DFT results

Calculations on orthorhombic TlI with an optimally tuned hybrid (PBE-based, with a spin-orbit correction) yield a calculated Eg^dir − Eg (optimally tuned hybrid) of 0.11 eV. With an optimally tuned hybrid (PBE-based, with a spin-orbit correction), we obtain for weberite-type Na₂Te₂O₇ a calculated Eg^dir − Eg (optimally tuned hybrid) of 0.02 eV. With an optimally tuned hybrid (PBE-based, with a spin-orbit correction), we obtain for WSe₂ (space group P-6m2, No. 187) a calculated Eg^dir − Eg (optimally tuned hybrid) of 0.16 eV. With an optimally tuned hybrid (PBE-based, with a spin-orbit correction), we obtain for trigonal YOF a calculated Eg^dir − Eg (optimally tuned hybrid) of 0.00 eV. With an optimally tuned hybrid (PBE-based, with a spin-orbit correction), we obtain for YCuOSe (space group P4/nmm) a calculated Eg^dir − Eg (optimally tuned hybrid) of 0.00 eV. Calculations on Cs2AgTaS4 (space group C2) with an optimally tuned hybrid (PBE-based, with a spin-orbit correction) yield a calculated Eg^dir − Eg (optimally tuned hybrid) of 0.09 eV. With an optimally tuned hybrid (PBE-based), we obtain for Na₄SiO₄ (space group P-1, No. 2) a calculated Eg^dir − Eg (optimally tuned hybrid) of 0.10 eV, a tuned short-range Hartree–Fock exchange fraction of 35.9 % and a Wannier spread Ω of the orbital used for tuning of 2.19 Å². Calculations on TaRbF₆ (space group R-3, No. 148) with an optimally tuned hybrid (PBE-based, with a spin-orbit correction) yield a calculated Eg^dir − Eg (optimally tuned hybrid) of 0.03 eV. Calculations on La₂O₂Te (space group I4/mmm, No. 139) with an optimally tuned hybrid (PBE-based, with a spin-orbit correction) yield a calculated Eg^dir − Eg (optimally tuned hybrid) of 0.18 eV. With an optimally tuned hybrid (PBE-based, with a spin-orbit correction), we obtain for chalcopyrite AlInAs₂ a calculated Eg^dir − Eg (optimally tuned hybrid) of 0.00 eV. With an optimally tuned hybrid (PBE-based), we obtain for Sc2O2(SO4) (space group I222) a calculated Eg^dir − Eg (optimally tuned hybrid) of 0.44 eV, a tuned short-range Hartree–Fock exchange fraction of 34.4 % and a Wannier spread Ω of the orbital used for tuning of 1.50 Å². With an optimally tuned hybrid (PBE-based, with a spin-orbit correction), we obtain for Ga₂HgSe₄ (space group I-42m, No. 121) a calculated Eg^dir − Eg (optimally tuned hybrid) of 0.00 eV.